methylated amorphous SiO2 (a model of SiOCH), with 2.8 Si-CH3 and 1.4 OH per nm², reaction C-H* + RuO4 → C-(RuO4·H)* at a full inhibitor layer of HCOOH (bound by HCOOH + OH* → CHO2* + H2O; 1.4 per nm²), 1.45 nm² cell, gas at 10 Pa by transition-state theory on HSE06-D3(BJ)//r2SCAN+rVV10 (remark: not checked against measurements; one patch of a glass that a learned potential made; the slab may have a lower form; with estimated vibrations) -> base-10 logarithm of the per-site net rate in s⁻¹ at 150 °C, assuming no competing reactions -7.4, base-10 logarithm of the per-site net rate in s⁻¹ at 250 °C, assuming no competing reactions -6.0, base-10 logarithm of the per-site net rate in s⁻¹ at 350 °C, assuming no competing reactions -5.0
amorphous Si<sub>3</sub>N<sub>4</sub> with surface densities of 4.3 NH<sub>2</sub> and 4.3 NH per nm², reaction BuNH2 → C4H10N* + H* (by N-H scission, opening one of the surface's Si-N bonds; BuNH2 = butylamine), 1.16 nm² cell, gas at 10 Pa by transition-state theory on HSE06-D3(BJ)//r2SCAN+rVV10 (remark: r2SCAN+rVV10 missed its lab check on sticking probabilities; its edge-sharing tetrahedra may be unusually reactive; one patch of a glass that a learned potential made; the product can fall back, so it assumes a further step that takes 1 s; the slab has a lower form; with estimated vibrations) -> base-10 logarithm of the per-site net rate in s⁻¹ at 150 °C, assuming no competing reactions -10.4, base-10 logarithm of the per-site net rate in s⁻¹ at 250 °C, assuming no competing reactions -9.5, base-10 logarithm of the per-site net rate in s⁻¹ at 350 °C, assuming no competing reactions -10.3, base-10 logarithm of the per-site net rate in s⁻¹ at 450 °C, assuming no competing reactions -10.8
aminated (001) facet of monoclinic HfO<sub>2</sub> with bridge sites occupied by NH<sub>2</sub> at 3.8 groups/nm² and OH at 3.8 groups/nm², reaction SiMe3(NMe2) → SiMe3* + NMe2* (SiMe3(NMe2) = (dimethylamino)trimethylsilane), 1.06 nm² cell, gas at 10 Pa by transition-state theory on ωB97M-V//r2SCAN+rVV10 (remark: r2SCAN+rVV10 missed its lab check on sticking probabilities; the product can fall back, so it assumes a further step that takes 1 s; the slab has a lower form; with estimated vibrations) -> base-10 logarithm of the per-site net rate in s⁻¹ at 150 °C, assuming no competing reactions -15.2, base-10 logarithm of the per-site net rate in s⁻¹ at 250 °C, assuming no competing reactions -15.3, base-10 logarithm of the per-site net rate in s⁻¹ at 350 °C, assuming no competing reactions -15.3, base-10 logarithm of the per-site net rate in s⁻¹ at 450 °C, assuming no competing reactions -15.3
pristine W(110), reaction Al(iBu)3 → Al(iBu)2* + iBu* (Al(iBu)3 = triisobutylaluminium), 1.48 nm² cell, gas at 10 Pa by transition-state theory on optB88-vdW//r2SCAN+rVV10 (remark: r2SCAN+rVV10 missed its lab check on sticking probabilities) -> base-10 logarithm of the per-site net rate in s⁻¹ at 150 °C, assuming no competing reactions 4.3, base-10 logarithm of the per-site net rate in s⁻¹ at 250 °C, assuming no competing reactions 4.2, base-10 logarithm of the per-site net rate in s⁻¹ at 350 °C, assuming no competing reactions 4.2, base-10 logarithm of the per-site net rate in s⁻¹ at 450 °C, assuming no competing reactions 4.1
pristine Ru(0001), reaction Ta(NMe2)5 → Ta(NMe2)4* + NMe2* (Ta(NMe2)5 = pentakis(dimethylamido)tantalum) at a full inhibitor layer of bis(dimethylamino)dimethylsilane (bound by SiMe2(NMe2)2 → SiC6H17N2* + ½ H2; 1.9 per nm²), less one molecule per cell,, 1.57 nm² cell, gas at 10 Pa by transition-state theory on rev-vdW-DF2//r2SCAN+rVV10 (remark: not checked against measurements; an unconfirmed saddle; the inhibitors move aside, over an unknown barrier; the product can fall back, so it assumes a further step that takes 1 s; with estimated vibrations) -> base-10 logarithm of the per-site net rate in s⁻¹ at 150 °C, assuming no competing reactions -8.6, base-10 logarithm of the per-site net rate in s⁻¹ at 250 °C, assuming no competing reactions -10.0, base-10 logarithm of the per-site net rate in s⁻¹ at 350 °C, assuming no competing reactions -11.5
clean (100) surface of TiN, reaction Hf(NMe2)4 → C8H23HfN4* + H* (by C-H scission, on the surface's metal atoms; Hf(NMe2)4 = tetrakis(dimethylamido)hafnium) at a full inhibitor layer of butylphosphonic acid (bound by BuPO3H2 → PC4H10O3* + ½ H2; 5.6 per nm²), less one molecule per cell,, 1.78 nm² cell, gas at 10 Pa by transition-state theory on r2SCAN+rVV10 (remark: not checked against measurements; from a constrained structure, not a true saddle; the final products' energy is unknown; with estimated vibrations) -> base-10 logarithm of the per-site net rate in s⁻¹ at 150 °C, assuming no competing reactions -42.5, base-10 logarithm of the per-site net rate in s⁻¹ at 250 °C, assuming no competing reactions -35.8, base-10 logarithm of the per-site net rate in s⁻¹ at 350 °C, assuming no competing reactions -31.2
amorphous Al<sub>2</sub>O<sub>3</sub> with 7.2×10¹⁴ OH/cm², reaction O-H* + SiH4 → O-SiH3* + H2, 1.11 nm² cell, gas at 10 Pa by transition-state theory on optB88-vdW//r2SCAN+rVV10 (remark: r2SCAN+rVV10 missed its lab check on sticking probabilities; a higher saddle may lie on the way; an unconfirmed saddle; an upper limit; from a constrained structure, not a true saddle; includes a surface proton's move; one patch of a glass that a learned potential made; other bonds change too; the slab has a lower form) -> base-10 logarithm of the per-site net rate in s⁻¹ at 150 °C, assuming no competing reactions -2.5, base-10 logarithm of the per-site net rate in s⁻¹ at 250 °C, assuming no competing reactions -1.8, base-10 logarithm of the per-site net rate in s⁻¹ at 350 °C, assuming no competing reactions -1.3, base-10 logarithm of the per-site net rate in s⁻¹ at 450 °C, assuming no competing reactions -0.9
Cu<sub>2</sub>O(100) with 5.6 bridging OH/nm² (model of native copper oxide), reaction [C4H9O3P]H* + Hf(NMe2)4 → [C4H9O3P]Hf(NMe2)3* + HNMe2 (Hf(NMe2)4 = tetrakis(dimethylamido)hafnium) at a full inhibitor layer of butylphosphonic acid (bound by BuPO3H2 + OH* → PC4H10O3* + H2O; 5.6 per nm²), 1.43 nm² cell, gas at 10 Pa by transition-state theory on HSE06-D3(BJ)//r2SCAN+rVV10 (remark: not checked against measurements; from a constrained structure, not a true saddle; the final products' energy is unknown; with estimated vibrations) -> base-10 logarithm of the per-site net rate in s⁻¹ at 150 °C, assuming no competing reactions -68.6, base-10 logarithm of the per-site net rate in s⁻¹ at 250 °C, assuming no competing reactions -56.5, base-10 logarithm of the per-site net rate in s⁻¹ at 350 °C, assuming no competing reactions -48.3